Compound; Symmetry; Functional; Alloy formation enthalpy from the P4mm parent compounds HfZrCu2Si4 and HfTiCu2Si4 [meV per atom]
Hf2ZrTiCu4Si8; I4mm; GGA-PBE; 9.073